First-principles data

formula  system  method  remark  result
clean W(110) surface  reaction MoCl5 → MoCl4* + Cl*, 1.13 nm² cell  RPBE//r²SCAN+rVV10  r2SCAN+rVV10 missed its lab check on barriers  energy of the transition state with respect to the separated reactants -4.07 eV
amorphous Al2O3 with 7.2 OH per 100 Å² of surface  reaction O-H* + MoO2Cl2 → O-MoO2Cl* + HCl at a full inhibitor layer of pyridine (bound by pyridine → pyridine*; 0.9 per nm²), 1.11 nm² cell  optB88-vdW//r²SCAN+rVV10  not checked against measurements; one patch of a glass that a learned potential made; the slab has a lower form  energy of the transition state with respect to the separated reactants -0.94 eV; barrier height measured from the adsorbed state 0.80 eV; reaction energy from the separated reactants to the separated products -1.06 eV
clean Ru(0001) surface  reaction Ru(EtCp)2 → C14H17Ru* + H* (by C-H scission; Ru(EtCp)2 = bis(ethylcyclopentadienyl)ruthenium) at a full inhibitor layer of trichloro(propyl)silane (bound by Si(nPr)Cl3 → SiC3H7Cl* + 2 Cl*; 1.3 per nm²), 1.57 nm² cell  rev-vdW-DF2//r²SCAN+rVV10  not checked against measurements; from a constrained structure, not a true saddle; the inhibitors move aside, over an unknown barrier  energy of the transition state with respect to the separated reactants -0.68 eV; barrier height measured from the adsorbed state 0.65 eV; TS energy on the inhibited surface relative to that on the uninhibited surface, each at its best site 1.15 eV
amorphous SiO2 with 4.1 OH per 100 Å² of surface  reaction O-[C5H13O2Si]* + Mo(NtBu)2(NMe2)2 → O-Mo(NtBu)2(NMe2)* + [C5H13O2Si]NMe2 (Mo(NtBu)2(NMe2)2 = bis(tert-butylimido)bis(dimethylamido)molybdenum) at a full inhibitor layer of trimethoxy(propyl)silane (bound by Si(nPr)(OMe)3 + H* → SiC5H13O2* + CH4O; 2.8 per nm²), less one molecule per cell,, 1.45 nm² cell  r²SCAN+rVV10  not checked against measurements; an unconfirmed saddle; one patch of a glass that a learned potential made; the slab has a lower form  energy of the transition state with respect to the separated reactants 1.29 eV; barrier height measured from the adsorbed state 2.27 eV
non-crystalline Si3N4 with 4.3 surface NH2 and 4.3 surface NH per square nanometer  reaction [C5H7O2]* + Ru(EtCp)2 → EtCp* + [C5H7O2]Ru(EtCp) (Ru(EtCp)2 = bis(ethylcyclopentadienyl)ruthenium) at a full inhibitor layer of acetylacetone (enol) (bound by Hacac + NH2* → C5H7O2* + NH3; 3.4 per nm²), less one molecule per cell,, 1.16 nm² cell  rev-vdW-DF2//r²SCAN+rVV10  not checked against measurements; from a constrained structure, not a true saddle; its edge-sharing tetrahedra may be unusually reactive; one patch of a glass that a learned potential made; the slab has a lower form  energy of the transition state with respect to the separated reactants 5.72 eV; barrier height measured from the adsorbed state 6.48 eV
amorphous HfO2 with 6.7 OH per nm²  reaction [C2H5O]* + HfCl4 → Cl* + [C2H5O]HfCl3 at a full inhibitor layer of ethanol (bound by EtOH + OH* → C2H5O* + H2O; 5.9 per nm²), less one molecule per cell,, 1.19 nm² cell  HSE06-D3(BJ)//r²SCAN+rVV10  not checked against measurements; from a constrained structure, not a true saddle; one patch of a glass that a learned potential made; the top may be a constrained point on the way into the layer  energy of the transition state with respect to the separated reactants -0.73 eV
bare Cu(111)  reaction Ru(tmm)(CO)3 → Ru(CO)3* + tmm* (Ru(tmm)(CO)3 = tricarbonyl(trimethylenemethane)ruthenium) at a full inhibitor layer of aniline (bound by aniline → C6H6N* + ½ H2; 5.4 per nm²), 1.48 nm² cell  r²SCAN+rVV10  not checked against measurements; a structure isn't fully relaxed; a surface atom is drawn up, over an unknown barrier; from a constrained structure, not a true saddle; its electronic state is in doubt  energy of the transition state with respect to the separated reactants 3.33 eV; barrier height measured from the adsorbed state 3.70 eV; TS energy on the inhibited surface relative to that on the uninhibited surface, each at its best site 3.86 eV
bare Mo(110)  reaction MoO2Br2 → MoO2Br* + Br* at a full inhibitor layer of (dimethylamino)trimethylsilane (bound by SiMe3(NMe2) → SiC5H14N* + ½ H2; 2.0 per nm²), 1.54 nm² cell  rev-vdW-DF2//r²SCAN+rVV10  not checked against measurements; its electronic state is in doubt; other bonds change too; the inhibitors move aside, over an unknown barrier  energy of the transition state with respect to the separated reactants -3.74 eV; barrier height measured from the adsorbed state 0.66 eV
amorphous TiO2 with 4.1 OH per 100 Å² of surface  reaction O-H* + HfCl4 → O-HfCl3* + HCl at a full inhibitor layer of acetylacetone (enol) (bound by Hacac + OH* → C5H7O2* + H2O; 2.0 per nm²), 1.46 nm² cell  rev-vdW-DF2//r²SCAN+rVV10  not checked against measurements; one patch of a glass that a learned potential made  energy of the transition state with respect to the separated reactants -0.88 eV; barrier height measured from the adsorbed state 0.73 eV; TS energy on the inhibited surface relative to that on the uninhibited surface, each at its best site 0.30 eV; reaction energy to the adsorbed products, relative to the separated reactants -1.21 eV; reaction energy from the separated reactants to the separated products -0.81 eV